SiH₃SiH₂SiH₂* → SiH₃SiH₂* + SiH₂* on Si-terminated NbSi₂(10-12) was studied in harmonic transition-state theory on RPBE//rev-vdW-DF2, where its base-10 logarithm of the forward reaction rate constant in s⁻¹ at 200 °C equals 11.0, its base-10 logarithm of the forward reaction rate constant in s⁻¹ at 300 °C equals 11.6, its base-10 logarithm of the forward reaction rate constant in s⁻¹ at 400 °C equals 11.9 and its log₁₀(k_−1/s⁻¹), reverse step, per site with θ = 1 for each reacting adsorbate, T = 300 °C equals 6.9.
the second intermediate in the aqueous cleavage of the Si-N bond of Si(NH2)2-NH in the ring Si(NH2)2NH(SiH2NH)2 (a cluster model of silicon nitride) by water (3 further explicit waters, in pure water, associative path; at this point: adduct) was studied in ωB97M-V/SMD//B3LYP-D4, where its Wiberg bond index of the Si–N bond to the leaving group equals 0.42, its IAO charge on the central Si atom equals 1.74 e, its charge of the departing N atom in the intrinsic atomic orbital basis equals -0.96 e and its Si–O Wiberg index for the newly created bond equals 0.80.
Within r2SCAN, Fe on Zn's site in ZnInGaO4 (space group R3m) (ordered model, charge +1, 5 unpaired electrons) is found to have a Fe off-site displacement Δr of 0.04 Å.
the reaction chain-C6* → CCCC* + C2* on Rh(111) (chain-C6: a chain of bare carbon atoms) was studied in RPBE//rev-vdW-DF2, where its energy barrier for the surface reaction from the adsorbed initial state equals 1.67 eV.
Within PBEsol ΔSCF on r2SCAN+rVV10 geometries, a surface Ru atom (bonded to H, O and 9 Ru; 1.1 Å below the adsorbate-free surface's top heavy atom; one of 3 alike) beside reacted HCl (split into Cl (on Ru) and H (on Ru)) on Ru(0001) surface with a 1/4 ML p(2×2) oxygen adlayer in hcp hollow sites (areal coverage of 0.99 per square nanometer) (remark: other products may be lower) is found to have a Ru 3d5/2 binding energy (referenced to the Fermi level, calibrated to one measured line) of 280.09 eV and a ΔBE(Ru 3d5/2) vs. the substrate peak of 0.09 eV.
C_Al in corundum (Al₂O₃) (charge 0, spin 1/2, about C3 symmetry, nucleus: Al with 6 O at 1.83 to 2.12 Å, 3.17 Å from the atom with the most spin, mean of 3 alike) was studied in PBEsol on HSE06 geometries (remark: the isotropic part lacks core polarization), where its ²⁷Al Fermi contact coupling A_iso equals 19.6 MHz and its b(²⁷Al) = (A∥ − A_iso)/2 equals 1.62 MHz.
P42/nmc tetragonal ZrO₂, Y on 6.25% of cation sites, compensating O vacancies on 1.56% of O sites (fully relaxed, single Zr₃₀Y₂O₆₃ SQS) was studied in LDA, where its mean electronic dielectric constant equals 5.51.
Within r2SCAN+rVV10 on rescaled r2SCAN geometries, Nᵢ in orthorhombic TiSi (space group Pnma) (NH₃/H₂ atmosphere at 1 bar per gas, in the absence of compound formation) (remark: not checked against measurements) is found to have a base-10 logarithm of the solid solubility of nitrogen at 100 °C in atoms per matrix atom of -13.2, a base-10 logarithm of the solid solubility of nitrogen at 400 °C in atoms per matrix atom of -6.7 and a base-10 logarithm of the solid solubility of nitrogen at 800 °C in atoms per matrix atom of -3.5.
F at the coincidence interface of Rh(111) with Ti-terminated TiN(111) (one solute atom per 1.00 nm², matched at 16:13 surface cells, rotated by 13.9°, TiN strained by -0.4% and -0.4%) was studied in r2SCAN (remark: not checked against measurements; an idealized interface, with no sites tried inside the TiN), where its impurity segregation energy from substitutional solution in bulk rhodium, energetically most favourable site (negative if bound) equals -2.27 eV.
Within r2SCAN+rVV10//rev-vdW-DF2, CHNH* → CNH* + H* on Co/Si-terminated CoSi(100) (remark: not checked against measurements; the slab's lower magnetic state isn't used) is found to have a surface reaction energy ΔE, each adsorbate in its own cell of 0.29 eV.
Within r2SCAN, an In atom (bonded to 5 O; to 6 O without the defect; 2.65 Å from the defect) at an O vacancy holding two H (charge +2; as one H on metal and a hydroxyl; the missing O was bonded to 2 In and 2 Zn; nearest metals Zn at 2.0 Å, In at 2.1 Å, In at 2.6 Å, Zn at 3.0 Å and Zn at 3.0 Å) in amorphous In-Zn oxide (In:Zn = 1:2) (remark: not checked against measurements; a learned potential made the glass; without the cell's charged background, about 0.2 eV higher per unit of positive charge; with the core hole its sign may differ) is found to have an initial-state In 1s core-level shift (CLS) from the mean In binding energy in the defect-free film of 0.36 eV and an initial-state In 1s core-level binding energy shift relative to the same atom in the defect-free structure of 0.36 eV.
Va_Si in zircon-type HfSiO₄ (charge -3, spin 1/2, about Cs symmetry, nucleus: Hf with 8 O at 1.91 to 2.35 Å, 4.5 Å from the atom with the most spin) was studied in PBEsol on HSE06 geometries (remark: this charge is never the stable one; the isotropic part lacks core polarization), where its ¹⁷⁷Hf Fermi contact hyperfine interaction equals 9.12 MHz and its ¹⁷⁷Hf anisotropic hyperfine parameter b (A∥ = a + 2b) equals 1.11 MHz.
Within r2SCAN, Ni at the Cu/TiN coincidence phase boundary with (111) planes facing each other and Ti-terminated TiN (solute at its lowest-energy site, one per 0.66 nm², with TiN strained -2.4% and -2.4% to fit a 4:3 surface-cell match at 30° rotation) (remark: an idealized interface, with no sites tried inside the TiN) is found to have a smallest Ni-Ti spacing around the Ni solute of 2.35 Å, a smallest Ni-Cu spacing around the Ni solute of 2.40 Å, a q_Bader of the Ni solute of -0.40 e, a Hirshfeld magnetic moment on the Ni solute atom of 0.00 μ_B and a Voronoi volume VV of solute Ni of 12.3 Å³.
A Zn atom (bonded to 4 O; 2.96 Å from the defect) at an O vacancy holding one H (charge -1; as H on metal; the missing O was bonded to 2 In and 2 Zn; nearest metals In at 1.7 Å, Zn at 1.9 Å, Zn at 2.0 Å, Zn at 2.6 Å and Zn at 3.3 Å) in amorphous 1:1:2 indium-gallium-zinc oxide was studied in r2SCAN (remark: not checked against measurements; a learned potential made the glass; it may ionize in a larger cell; metals trap two of the electrons, and in HSE06 such forms are almost never as stable as charge +1; includes a lasting rearrangement of the glass; without the cell's charged background, about 0.2 eV higher per unit of positive charge; with the core hole its sign may differ), where its initial-state Zn 1s core-level shift (CLS) from the mean Zn binding energy in the defect-free film equals -0.20 eV and its initial-state Zn 1s core-level binding energy shift relative to the same atom in the defect-free structure equals 0.40 eV.
The Se_Si-Se_Si associate in diamond cubic Si (charge +2, atom: Se with 3 Si at 2.39 to 2.40 Å, part of the defect) was studied in r2SCAN ΔSCF (remark: such values missed their lab check, which had only other elements; one k-point can split like atoms by about 0.3 eV; less sure, as charge may have moved towards the hole), where its ΔEB(Se 3d) relative to Se_Si (q = 0) equals 0.46 eV and its Se 3d XPS shift due to final-state effects (referenced to selenium substituting for silicon in the 0 charge state) equals 0.32 eV.
the gas-phase dissociative electron attachment e⁻ + GeCl3(OPh) → GeCl3 + OPh⁻ was studied in B2GP-PLYP-D3(BJ)//ωB97X-D3(BJ) (remark: not checked against measurements), where its 0 K thermochemical threshold energy equals 0.71 eV.